At the HSE06 (relaxed in HSE06) level, a single N-for-O substitution in an amorphous oxide with cation composition In:Ga:Zn = 1:2:1 (at an O position whose bonds measured 1.85 and 1.86 Å to Ga and 2.22 Å to In before the defect was introduced) (remark: a learned potential made the glass; not checked against measurements, and a related check on crystals missed; one site in one model; includes a lasting rearrangement of the glass) shows a trap depth Ec − Et (+/0) of 1.08 eV, a trap depth Ec − Et (0/-) of 0.90 eV, a trap level Et − Ev (+/-) of 1.83 eV, a trap level Et − Ev (+/0) of 1.74 eV and a trap level Et − Ev (0/-) of 1.92 eV.